First-principles data

SrAgO2 in C2/m, +2.4% uniaxial strain along [001] by r2SCAN+D3(BJ) (remark: doubtful) → total (electronic + ionic) dielectric constant 17.4
BaLuO2Cl in P4mm, No. 99 by DFT-PBEsol → total (electronic + ionic) dielectric constant 8.4
MgLu2HfO6 in R3, No. 146 by DFT-PBEsol → total (electronic + ionic) dielectric constant 15.0
Mg4ZnCdSe6 in C2/m, No. 12 by DFT-PBEsol (remark: doubtful) → total (electronic + ionic) dielectric constant 28.7
bronze-phase TiO2, +1.5% shear strain between [001] and [010] by DFT-PBEsol → total (electronic + ionic) dielectric constant 31.7; vs measured: unstrained TiO2 (phase not stated): static permittivity = 96 (polycrystal, 298 K, at 1 MHz)
YCd2PO6 in R-3, No. 148 by DFT-r2SCAN → total (electronic + ionic) dielectric constant 27.9
orthorhombic BeSiN2 in Pna21 by DFT-r2SCAN → total (electronic + ionic) dielectric constant 8.4
Ba3As6N8O6 in P-3 by DFT-PBEsol → total (electronic + ionic) dielectric constant 16.1
SrCa2O3 in P-3m1, No. 164 by DFT-PBEsol → total (electronic + ionic) dielectric constant 16.9
LuBiO3 in R-3, No. 148 by DFT-r2SCAN → total (electronic + ionic) dielectric constant 28.1
Cs2KYNb2O8 in P3m1, No. 156 by DFT-r2SCAN → total (electronic + ionic) dielectric constant 10.8
CaGe4O9 in C2, No. 5, +0.5% biaxial strain in the (010) plane by DFT-r2SCAN → total (electronic + ionic) dielectric constant 11.8
MgZn5Se4Te2 in P31m, No. 157 by DFT-PBEsol (remark: doubtful) → total (electronic + ionic) dielectric constant 10.0
Y2SiMoO8 in I-4, +1.2% biaxial strain in the (001) plane by r2SCAN+D3(BJ)-ATM → total (electronic + ionic) dielectric constant 15.6
MgInAlTe4 in I-4, +1% uniaxial strain along [100] by DFT-PBEsol → total (electronic + ionic) dielectric constant 11.1
Mg6SeS5 in P-62m, No. 189 by DFT-PBEsol → total (electronic + ionic) dielectric constant 14.1
Ba2CdH6 in P-3m1, No. 164, on the lattice of Ba2MgH6 by DFT-r2SCAN → total (electronic + ionic) dielectric constant 16.9
CaBiO3 in R3, No. 146, at 10 GPa by DFT-r2SCAN → total (electronic + ionic) dielectric constant 16.0
MgZnSeS in P1, No. 1 by DFT-PBEsol → total (electronic + ionic) dielectric constant 9.8
Ba3MgO4 in R-3c by DFT-r2SCAN → total (electronic + ionic) dielectric constant 28.8
LiLuC2O6 in R-3, No. 148 by DFT-PBEsol → total (electronic + ionic) dielectric constant 11.7
CsScS2 in P63/mmc, No. 194 by DFT-PBEsol → total (electronic + ionic) dielectric constant 15.0
RbCsMgBr2Cl2 in I4mm, No. 107 by DFT-PBEsol → total (electronic + ionic) dielectric constant 7.1
CsBeBrCl2 in Cc, No. 9, -1.2% uniaxial strain along [100] by DFT-r2SCAN → total (electronic + ionic) dielectric constant 5.3
Cs2Ag2TiSe4 in C222, No. 21 by DFT-PBEsol → total (electronic + ionic) dielectric constant 9.7
HfZr2PbO8 in I-42m, at 10 GPa by DFT-PBEsol → total (electronic + ionic) dielectric constant 41.1
FrAuSe in Cmcm, No. 63, on the lattice of FrAuS by DFT-r2SCAN → total (electronic + ionic) dielectric constant 7.0
CsKAg2O4 in C2, -2% biaxial strain in the (001) plane by DFT-r2SCAN → total (electronic + ionic) dielectric constant 6.6
RbYIn2I6 in R3, No. 146 by DFT-r2SCAN → total (electronic + ionic) dielectric constant 11.6
NaBaAgSnS4 in I-4, No. 82, at 2 GPa by DFT-PBEsol → total (electronic + ionic) dielectric constant 12.0
Mg6CdO7 in R-3m, No. 166 by DFT-PBEsol → total (electronic + ionic) dielectric constant 11.7
Rb3Bi3Te2SSe3 in Cm by DFT-r2SCAN → total (electronic + ionic) dielectric constant 44.1